Simulation summary

* hydroxylated α-cristobalite SiO2(101) (4.9 OH/nm², single silanols), etch step (*O)3Si(SH) + H2O(g) → (*O)3Si(OH) + H2S(g) (H2O replacing SH), 1.63 nm² surface cell: rev-vdW-DF2//r2SCAN+rVV10 (remark: not checked against measurements) E_ads = E(surface + reactant) − E(surface) − E(reactant) -0.70 eV, overall reaction energy (isolated reactants to isolated products) -0.44 eV, E(adsorbed products) − E(separated reactants) -0.77 eV, E_des of the gaseous product 0.33 eV
* Si(100)-(2×1), with one H on each dimer atom, reaction Si-H* + SiMe3(OMe) → Si-SiMe3* + MeOH (ligand exchange on a hydrogen-ended surface), 1.18 nm² cell: ωB97M-V//r2SCAN+rVV10 (remark: not checked against measurements) adsorption energy before reaction, E(adsorbed) − E(separated) -0.43 eV, reaction energy ΔE, separated reactants → separated products 0.64 eV, reaction energy to the adsorbed product state, referenced to the separated reactants, before desorption 0.35 eV, energy required to desorb the gaseous product 0.29 eV
* β-Si3N4(0001) slab capped with 6.0 OH/nm² and 6.0 NH/nm², etch step (*N)2(*NH)SiF + HF(g) → (*N)2SiF2···*NH2 (HF adding across the Si-N back bond (to *NH), with a neighbouring group of the surface as the proton's relay), 1.50 nm² surface cell: HSE06-D3(BJ)//r2SCAN+rVV10 with a ωB97M-V cluster correction (remark: not checked against measurements; the surface is metastable, as it has a lower form) E_ads = E(surface + reactant) − E(surface) − E(reactant) -0.51 eV, reaction energy from separated reactants to product 0.30 eV
* clean m-HfO2(001), etch step CH3Cl(g) → CH3 (on 1 O) + Cl (on 2 Hf) (CH3Cl breaking its C-Cl bond), 1.06 nm² surface cell: rev-vdW-DF2//r2SCAN+rVV10 (remark: not checked against measurements; the surface is metastable, as it has a lower form) E_ads of the reactant prior to reaction (more negative = stronger binding) -0.76 eV, reaction energy from the separated reactants to the product -1.78 eV
* Si0.5Ge0.5(100)-2×1 with one F saturating the dangling bond of each dimer atom, etch step (*Ge)(*GeF)(*Si)SiF + HF(g) → (*Ge)(*GeF)SiF2 + *SiH (HF breaking the Si-Si back bond), target Si bound before the step to F at 1.59 Å, another Si at 2.35 Å and two Ge neighbours at 2.39 and 2.47 Å, 2.35 Å bond severed, in-plane cell area 1.22 nm²: HSE06-D3(BJ)//r2SCAN+rVV10 with a ωB97M-V cluster correction (remark: not checked against measurements; one random arrangement of the alloy) E_ads = E(surface + reactant) − E(surface) − E(reactant) -0.50 eV, reaction energy from separated reactants to product -0.91 eV
* clean GaAs(001) with the c(4×4)β reconstruction, reaction Ga(CH3)3(g) → Ga(CH3)2* + CH3* (dissociative adsorption) at the two atoms of one dimer (bare As and bare As), central dimer of the block, 1.28 nm² surface cell: HSE06-D3(BJ)//r2SCAN+rVV10 (remark: not checked against measurements) adsorption energy before reaction, E(adsorbed) − E(separated) -0.74 eV, reaction energy relative to the separated reactants -1.38 eV
* diamond (111) (H-terminated apart from the reacting site), reaction C2H4(g) → C2H4* (addition to dangling bonds; one C atom bonds to the bare site) at a bare C atom, H on an adjacent C, 0.88 nm² surface cell: ωB97M-V//r2SCAN+rVV10 with a CCSD(T) cluster correction (remark: not checked against measurements) adsorption energy before reaction, E(adsorbed) − E(separated) -0.23 eV, reaction energy relative to the separated reactants -0.67 eV
* H-covered 4H-SiC(000-1) with bilayer steps, apart from the reacting sites, reaction NH3(g) → NH2* + H* (dissociative adsorption) at two neighbouring atoms of a step's edge (bare Si and bare Si), 2.62 nm² surface cell: r2SCAN+rVV10 (remark: not checked against measurements; a structure isn't fully relaxed; its electronic state is in doubt) adsorption energy before reaction, E(adsorbed) − E(separated) -1.16 eV, reaction energy relative to the separated reactants -3.50 eV
* clean Ge(001)-(2×1) under +1.5% biaxial strain, reaction SiH2Cl2(g) → SiH2Cl* + Cl* (dissociative adsorption; the two halves go to facing atoms of two dimer rows) at whichever two nearby dimer atoms give the lowest path (bare Ge and bare Ge), 2.64 nm² surface cell: rev-vdW-DF2//r2SCAN+rVV10 (remark: not checked against measurements) adsorption energy before reaction, E(adsorbed) − E(separated) -0.45 eV, reaction energy relative to the separated reactants -0.98 eV, E_rxn at the most stable site found (product vs. separated reactants) -1.27 eV
* fluorinated α-Al2O3(0001), with 15.3 F per nm², ligand transfer F* + Sn(acac)2 → acac* + SnF(acac), which hands acac to a top Al atom (originally bonded to 3 O and 3 F), 1.37 nm² cell: RPBE//r2SCAN+rVV10 (remark: not checked against measurements) E_ads of the reactant prior to reaction (more negative = stronger binding) 0.42 eV, overall reaction energy, separated reactants to separated products 1.87 eV